Mo(110)/wz-Al₀.₆₇Sc₀.₃₃N(0001)/Mo(110) heterostructure under short-circuit conditions, 8 cation planes thick, ordered alloy with zigzag chains of the rarer cation, bcc Mo strained to fit the film, abrupt single-domain model, with Nb in place of the metal of the electrode's first plane at its top interface, polarized toward the top interface / LDA on r2SCAN+rVV10 geometries (remark: not checked against measurements) / top-interface electron Schottky barrier shift with respect to the unmodified interface -0.07 eV